Calculated properties

When wurtzite InSb (space group P63mc) is calculated with PET-OMAD-S (machine-learned potential), the lowest optical phonon at the zone centre (negative if imaginary) is 33.81 cm⁻¹. When RhAuBi4 (space group I422) is calculated with PBE, the lowest optical phonon at the zone centre (negative if imaginary) is 24.97 cm⁻¹. We ran PBEsol on Ni2AgSn (space group Fm-3m) and found that its lowest optical phonon at the zone centre (negative if imaginary) is 150.6 cm⁻¹. When Ba2PbTiO6 (space group Fm-3m, No. 225) is calculated with PBEsol, the lowest optical phonon at the zone centre (negative if imaginary) is 45.83 cm⁻¹, the mean electronic relative permittivity is 6.140, the long-wavelength refractive index (mean over directions) is 2.478 and the birefringence (extraordinary less ordinary index) is 0.000. We ran PET-OMAD-S (machine-learned potential) on AlWCAs (space group P3m1, No. 156) and found that its lowest optical phonon at the zone centre (negative if imaginary) is 82.88 cm⁻¹. When YAlGa2N4 (space group Cm, No. 8) is calculated with PBE, the lowest optical phonon at the zone centre (negative if imaginary) is 55.09 cm⁻¹. We ran LDA on rutile SnO2 ([001] axis strained by +3%, remaining dimensions unchanged) and found that its lowest optical phonon at the zone centre (negative if imaginary) is 121.3 cm⁻¹. We ran Buckingham (force field) on TiO2(B) (6 GPa) and found that its lowest optical phonon at the zone centre (negative if imaginary) is 151.9 cm⁻¹. When cubic BAs (space group F-43m) (-1.6% biaxial strain in the (001) plane) is calculated with PBE, the lowest optical phonon at the zone centre (negative if imaginary) is 695.5 cm⁻¹. When a sheet of SrPbPBr (on the lattice of SrPbPI) is calculated with PET-OMat-S (machine-learned potential), the lowest optical phonon at the zone centre (negative if imaginary) is 54.65 cm⁻¹. When SnPbSe2 (space group P4/nmm, No. 129) is calculated with LDA, the lowest optical phonon at the zone centre (negative if imaginary) is 19.59 cm⁻¹. We ran PBEsol on a two-dimensional crystal of SnO (-0.8% in-plane biaxial strain) and found that its lowest optical phonon at the zone centre (negative if imaginary) is 94.96 cm⁻¹. We ran revTPSS on wurtzite CdS and found that its lowest optical phonon at the zone centre (negative if imaginary) is 41.00 cm⁻¹. When SnSb7 (space group R3m, No. 160) is calculated with PBE, the lowest optical phonon at the zone centre (negative if imaginary) is 39.29 cm⁻¹. When cubic Li3Bi (space group Fm-3m) (+2.4% biaxial strain in the (001) plane, other dimensions held) is calculated with PBEsol, the lowest optical phonon at the zone centre (negative if imaginary) is 146.7 cm⁻¹. We ran PBE on a sheet of GeAsSe (+2% uniaxial strain in its plane, at right angles to a shortest lattice vector) and found that its lowest optical phonon at the zone centre (negative if imaginary) is 28.50 cm⁻¹. When a two-dimensional crystal of PbSe is calculated with PET-OMAD-S (machine-learned potential), the lowest optical phonon at the zone centre (negative if imaginary) is 139.0 cm⁻¹. We ran PET-OMat-S (machine-learned potential) on YBaCuMnO5 (space group P4mm) and found that its lowest optical phonon at the zone centre (negative if imaginary) is 84.88 cm⁻¹. We ran RPBE+D3 on LiCl (space group P6_3/mmc, No. 194) and found that its lowest optical phonon at the zone centre (negative if imaginary) is 92.10 cm⁻¹, its mean electronic relative permittivity is 2.883, its long-wavelength refractive index (mean over directions) is 1.698 and its birefringence (extraordinary less ordinary index) is -0.003. In the lab, LiCl (Fm-3m) shows an electronic permittivity of 2.75 and a refractive index of 1.662 (at 589 nm, 298 K). We ran vdW-DF-cx on ordered ScI1.5Br1.5 (space group R3, No. 146) and found that its lowest optical phonon at the zone centre (negative if imaginary) is 51.02 cm⁻¹. When Mo3Ru6Co (space group P3m1, No. 156) is calculated with PET-OMat-S (machine-learned potential), the lowest optical phonon at the zone centre (negative if imaginary) is 20.78 cm⁻¹. When Cd2Au (space group I4/mcm, No. 140) is calculated with LDA, the lowest optical phonon at the zone centre (negative if imaginary) is 39.24 cm⁻¹. We ran PET-OMat-S (machine-learned potential) on HfWO5 (space group Pmn21) and found that its lowest optical phonon at the zone centre (negative if imaginary) is -59.27 cm⁻¹. When L12 LaSn3 is calculated with MACE-MPA-0 (machine-learned potential), the lowest optical phonon at the zone centre (negative if imaginary) is 33.80 cm⁻¹.